r2SCAN on HSE06 geometries gives the O-Sc pair (Oᵢ–Sc_Si) in 4H-SiC (P6₃mc) (4H polytype, charge +1, spin 1, on the quasi-cubic site of Si, about C1 symmetry, nucleus: C with 1 O at 1.37 Å, 2 Si at 1.83 Å and 1 Sc at 2.48 Å, with the most spin) (remark: the ground state is unsure; in a test radical the isotropic part was over 25% off the all-electron value) an isotropic ¹³C hyperfine coupling a of 62.7 MHz and an axial ¹³C hyperfine coupling b (A∥ = a + 2b) of 31.1 MHz.
HSE06 gives Ag on C's site in C (Fd-3m) (charge -2, spin 1/2, about Cs symmetry, nucleus: C with 4 C at 1.54 to 1.57 Å, 4.64 Å from the atom with the most spin) an isotropic ¹³C hyperfine coupling a of 12.0 MHz, an axial ¹³C hyperfine coupling b (A∥ = a + 2b) of 0.83 MHz, a net spin on the atom (in its Voronoi cell) of 0.009 electrons, a net s spin on the atom (in its PAW sphere) of 0.002 electrons and a net p spin on the atom (in its PAW sphere) of 0.004 electrons.